| Formula | Space group | Case | Theory | Remark | Result |
|---|---|---|---|---|---|
| MgO | Fm-3m | F on O's site | hybrid DFT (HSE06) | - | magnetic moment (q = +1) 0 μ_B |
| CuMg2(PO4)2 | P-1, #2 | (011)-oriented surface, terminated by Mg over O, from the bulk band edges | DFT (r2SCAN) | - | E_vac − E_CBM 4.96 eV |
| BiZn2VO6 | P-1, #2 | H in an interstitial position | hybrid DFT (HSE06) | - | (+1/0) thermodynamic transition level above the valence band edge 2.92 eV; (+1/0) thermodynamic transition level below the conduction band edge 1.12 eV |
| WSeS | P-6m2, #187 | vanadium atom occupying a W lattice site, under growth conditions most conducive to the defect, on the 1a site at (0, 0, 0) | r²SCAN+rVV10 with HSE06 band edges | further charges may be stable | defect formation energy of the 0 charge state for E_F at the valence band edge 0.43 eV; defect formation energy of the -1 charge state for E_F at the valence band edge 0.53 eV |
| GeBr2F10 | P21/c | (001) surface, ending in half a plane of F over half a plane of F, Br, F, F, half a plane of F, F, Ge, F, half a plane of F and F, from the bulk band edges | hybrid DFT (HSE06) | - | ionisation energy 9.62 eV |
| Se2O5 | P21/c, #14 | - | r²SCAN+rVV10 | - | energy above the convex hull 80 meV per atom; cohesion energy 3.38 eV/atom; mass per unit volume 3.72 g/cm3 |
| LaCuHf2N4 | Cmcm, #63 | Hf-site vacancy | r²SCAN with HSE06 band edges | - | emission bandwidth at room temperature for hole capture by a center of charge -3 0.27 eV |
| Co4SnS8 | F-43m, #216 | (110)-oriented surface, terminated by a half layer of S over Co, a half layer of S and Co2SnS4, from the bulk band edges | DFT (r2SCAN) | - | E_vac − E_CBM 5.19 eV |